First-principles data

Compound	Symmetry	Case	Theory	Result
TiIrSi2(010) slab	#26	4.6 Å film	r²SCAN	DOS near EF (about ±0.2 eV) 0.611 states/eV per atom
ScGaIn2O6	#146	-	HSE	calculated E_gap 3.8 eV